Calculated properties

Within r2SCAN+rVV10, the reaction Ge-O + CH3OH → Ge-OCH3 + H-O of one molecule with one Ge-O bond in amorphous GeO2 (at one 1.77 Å bond picked for a low transition state, with the attacked Ge bonded to 4 O, and the leaving O to 2 Ge at an angle of 124° to the bond) (remark: barely checked against measurements; a learned potential made the glass; probably about 0.2 eV too low, to judge by coupled cluster on molecules) is found to have a ΔE‡ (relative to the separated gas molecule and glass) of -0.25 eV. Within rev-vdW-DF2 on r2SCAN+rVV10 geometries, the reaction Sr-O + NH3 → Sr-NH2 + H-O of one molecule with one Sr-O bond in vitreous SrTiO$_{3}$ (at one 2.61 Å bond picked for a low product, with the attacked Sr bonded to 8 O, and the leaving O to 1 Ti and 3 Sr at angles of 87°, 104° and 159° to the bond) (remark: barely checked against measurements; a learned potential made the glass; other bonds change too; probably about 0.2 eV too low, to judge by coupled cluster on molecules; the search is unsure in glasses with a metal; the attacked bond doesn't fully break) is found to have a ΔE‡ (relative to the separated gas molecule and glass) of 0.60 eV and an activation energy E$_{a}$ from the lowest-energy pre-reaction state at the bond of 0.27 eV. Within rev-vdW-DF2 on r2SCAN+rVV10 geometries, the reaction Si-H + HBr → Si-Br + H2 of one molecule with one Si-H bond in hydrogenated amorphous silicon, with 10% H (modelled as H12Si108) (at one 1.49 Å bond picked for a low transition state, with the attacked Si bonded to H at 1.49, Si at 2.37, Si at 2.42 and Si at 2.48 Å, and the leaving H to 1 Si) (remark: barely checked against measurements; a learned potential made the glass; other bonds change too; some cells of the glass have a lower form; probably about 0.2 eV too low, to judge by coupled cluster on molecules; the highest of 3 saddles; a higher saddle may lie on the way; the gap nearly closes, so one determinant may be unreliable) is found to have a ΔE‡ (relative to the separated gas molecule and glass) of -0.02 eV. Within rev-vdW-DF2 on r2SCAN+rVV10 geometries, the reaction Sn-O + H2 → Sn-H + H-O of one molecule with one Sn-O bond in vitreous ZnSnO$_{3}$ (at one 1.96 Å bond picked for a low product, with the attacked Sn bonded to 5 O, and the leaving O to 1 Sn and 2 Zn at angles of 110° and 112° to the bond) (remark: barely checked against measurements; a learned potential made the glass; other bonds change too; probably about 0.2 eV too low, to judge by coupled cluster on molecules; the search is unsure in glasses with a metal; reducing the cations instead may be far more favourable; the attacked bond doesn't fully break) is found to have a ΔE‡ (relative to the separated gas molecule and glass) of 1.64 eV and an activation energy E$_{a}$ from the lowest-energy pre-reaction state at the bond of 0.95 eV.